DFT results

PET-OMAD-S (machine-learned potential) gives B1 CsF a GH of 11.07 GPa, a Young's modulus (Voigt–Reuss–Hill average) of 29.07 GPa, an elastic tensor component C11 of 47.88 GPa, an elastic tensor component C12 of 14.83 GPa, an elastic tensor component C44 of 8.42 GPa and a Poisson's ratio (Voigt–Reuss–Hill average) of 0.313. Measurements on CsF (Fm-3m) find a shear modulus of 9.61 GPa (NaCl structure, polycrystal, 298 K, Voigt-Reuss-Hill average of single-crystal constants, from single-crystal elastic constants), a Young's modulus of 25.41 GPa (NaCl structure, polycrystal, 298 K, Voigt-Reuss-Hill average of single-crystal constants, from single-crystal elastic constants), a C11 of 50.8 GPa (300 K), a C12 of 13.8 GPa (NaCl structure), a C44 of 8 GPa (rocksalt, 298 K, room-temperature data) and a Poisson's ratio of 0.323 (NaCl structure, polycrystal, 298 K, Voigt-Reuss-Hill average of single-crystal constants, from single-crystal elastic constants). PET-MAD-S 1.6 (machine-learned potential) gives NaBiTe2 (R3m) a GH of 11.07 GPa, a Young's modulus (Voigt–Reuss–Hill average) of 29.32 GPa, an elastic tensor component C11 of 48.72 GPa, an elastic tensor component C12 of 16.88 GPa, an elastic tensor component C13 of 16.34 GPa and an elastic tensor component C33 of 54.17 GPa. PET-OMAD-S (machine-learned potential) gives VRh₃ (Pm3̄m, cubic) a GH of 161.6 GPa, a Young's modulus (Voigt–Reuss–Hill average) of 403.5 GPa, an elastic tensor component C11 of 422.4 GPa, an elastic tensor component C12 of 189.5 GPa, an elastic tensor component C44 of 201.3 GPa and a Poisson's ratio (Voigt–Reuss–Hill average) of 0.248. MACE-MPA-0 (machine-learned potential) predicts that GdTi₂Mn₃ (P4/mmm, tetragonal) (remark: not the ground state) has a GH of 37.78 GPa, a Young's modulus (Voigt–Reuss–Hill average) of 96.28 GPa, an elastic tensor component C11 of 123.0 GPa, an elastic tensor component C12 of 30.96 GPa, an elastic tensor component C13 of 48.33 GPa and an elastic tensor component C33 of 143.8 GPa. MACE-MPA-0 (machine-learned potential) predicts that Pb₂MgN₆C₆O₆ (R3̄, rhombohedral) has a GH of 20.86 GPa, a Young's modulus (Voigt–Reuss–Hill average) of 56.99 GPa, an elastic tensor component C11 of 178.9 GPa, an elastic tensor component C12 of 73.94 GPa, an elastic tensor component C13 of 43.48 GPa and an elastic tensor component C33 of 62.47 GPa. MACE-MPA-0 (machine-learned potential) predicts that In₃Al₂N₂Sb₃ (R3m, rhombohedral) has a GH of 15.94 GPa, a Young's modulus (Voigt–Reuss–Hill average) of 43.69 GPa, an elastic tensor component C11 of 72.57 GPa, an elastic tensor component C12 of 42.82 GPa, an elastic tensor component C13 of 45.68 GPa and an elastic tensor component C33 of 100.2 GPa. PBEsol gives CdZn3O4 (Amm2) a GH of 27.02 GPa, a Young's modulus (Voigt–Reuss–Hill average) of 75.38 GPa, a Poisson's ratio (Voigt–Reuss–Hill average) of 0.395, a longitudinal sound velocity vl (polycrystalline) of 5.183 km/s and a speed of sound (shear waves, polycrystal) of 2.159 km/s. PBEsol predicts that Ba₄PIBr₄ (Cm, monoclinic) has a GH of 9.79 GPa, a Young's modulus (Voigt–Reuss–Hill average) of 24.30 GPa, a highest phonon frequency at q = 0 for the cell used in the calculation of 197.4 1/cm, a Poisson's ratio (Voigt–Reuss–Hill average) of 0.241, a longitudinal sound velocity vl (polycrystalline) of 2.577 km/s and a speed of sound (shear waves, polycrystal) of 1.506 km/s.